Calculated properties

monoclinic Hf0.5Zr0.5O2 (P21/c) alloyed with Ti at 18.8% of the metal sites, zero external stress, random alloy modelled by one Hf13Zr13Ti6O64 SQS by r2SCAN+rVV10 (remark: not checked against measurements) -> shortest pseudocubic lattice parameter 5.057 angstrom, intermediate-length cell edge in the pseudocubic setting 5.145 angstrom, longest pseudocubic lattice constant 5.255 angstrom
monoclinic (P21/c) Hf0.5Zr0.5O2 with Ga on 6.25% of cation sites and F on 3.12% of anion sites, zero external stress, random alloy modelled by one Hf15Zr15Ga2O62F2 SQS by LDA (remark: not checked against measurements) -> shortest pseudocubic lattice parameter 5.067 angstrom, intermediate-length cell edge in the pseudocubic setting 5.132 angstrom, longest pseudocubic lattice constant 5.247 angstrom
polar orthorhombic (Pca21) HfO2 with Ca on 3.12% of the cation sites and compensating vacancies on 1.56% of the O sites, clamped to the polar phase's (111) plane at -2% biaxial strain, in its own lowest orientation, one quasi-random Hf31CaO63 cell by PBEsol (remark: not checked against measurements) -> shortest pseudocubic lattice parameter 4.989 angstrom, intermediate-length cell edge in the pseudocubic setting 5.031 angstrom, longest pseudocubic lattice constant 5.187 angstrom
tetragonal (P42/nmc) ZrO2 with Al on 18.8% of the cation sites and compensating vacancies on 4.69% of the O sites, stress-free, one quasi-random Zr26Al6O61 cell by r2SCAN+rVV10 (remark: not checked against measurements; the tetragonal cell is distorted, and is tetragonal only on average) -> shortest pseudocubic lattice parameter 5.012 angstrom, intermediate-length cell edge in the pseudocubic setting 5.063 angstrom, longest pseudocubic lattice constant 5.167 angstrom
tetragonal (P42/nmc) ZrO2 co-doped with 3.12 at.% Sc and 3.12 at.% Nb (cation basis), zero external stress, random alloy modelled by one Zr30ScNbO64 SQS by LDA (remark: not checked against measurements) -> shortest pseudocubic lattice parameter 5.027 angstrom, intermediate-length cell edge in the pseudocubic setting 5.028 angstrom, longest pseudocubic lattice constant 5.107 angstrom
antipolar orthorhombic (Pbca) ZrO2 doped with 3.12 cat.% Ti, zero external stress, random alloy modelled by one Zr31TiO64 SQS by PBEsol (remark: not checked against measurements) -> shortest pseudocubic lattice parameter 5.011 angstrom, intermediate-length cell edge in the pseudocubic setting 5.063 angstrom, longest pseudocubic lattice constant 5.240 angstrom
Ti-doped tetragonal ZrO2 (P42/nmc) with 12.5% of the cation sites substituted, polar-phase (001) in-plane lattice, ε∥ = -2%, this phase in its lowest-energy epitaxial orientation, single quasirandom Zr28Ti4O64 supercell by PBEsol (remark: not checked against measurements) -> shortest pseudocubic lattice parameter 4.907 angstrom, intermediate-length cell edge in the pseudocubic setting 5.115 angstrom, longest pseudocubic lattice constant 5.136 angstrom
polar orthorhombic (Pca21) HfO2 with Ce on 6.25% of the cation sites, clamped to the polar phase's (001) plane at -1% biaxial strain, in its own lowest orientation, one quasi-random Hf30Ce2O64 cell by r2SCAN+rVV10 (remark: not checked against measurements) -> shortest pseudocubic lattice parameter 4.996 angstrom, intermediate-length cell edge in the pseudocubic setting 5.107 angstrom, longest pseudocubic lattice constant 5.199 angstrom
Cd-doped monoclinic HfO2 (P21/c) with Cd on 9.38% of cation sites and charge-compensating vacancies on 4.69% of O sites, zero external stress, random alloy modelled by one Hf29Cd3O61 SQS by r2SCAN+rVV10 (remark: not checked against measurements) -> shortest pseudocubic lattice parameter 5.118 angstrom, intermediate-length cell edge in the pseudocubic setting 5.171 angstrom, longest pseudocubic lattice constant 5.291 angstrom
tetragonal (P42/nmc) ZrO2 with Mo on 12.5% of the cation sites and compensating vacancies on 6.25% of the cation sites, stress-free, one quasi-random Zr26Mo4O64 cell by r2SCAN+rVV10 (remark: not checked against measurements; the tetragonal cell is distorted, and is tetragonal only on average) -> shortest pseudocubic lattice parameter 5.096 angstrom, intermediate-length cell edge in the pseudocubic setting 5.100 angstrom, longest pseudocubic lattice constant 5.194 angstrom
Sc/F co-substituted tetragonal ZrO2 of space group P42/nmc, with Sc on 3.12% of cation sites and F on 1.56% of anion sites, zero external stress, random alloy modelled by one Zr31ScO63F SQS by PBEsol (remark: not checked against measurements) -> shortest pseudocubic lattice parameter 5.070 angstrom, intermediate-length cell edge in the pseudocubic setting 5.070 angstrom, longest pseudocubic lattice constant 5.178 angstrom
monoclinic (P21/c) HfO2 with La on 6.25% and Ce on 3.12% of cation sites and compensating vacancies on 1.56% of O sites, zero external stress, random alloy modelled by one Hf29La2CeO63 SQS by r2SCAN+rVV10 (remark: not checked against measurements) -> shortest pseudocubic lattice parameter 5.128 angstrom, intermediate-length cell edge in the pseudocubic setting 5.231 angstrom, longest pseudocubic lattice constant 5.272 angstrom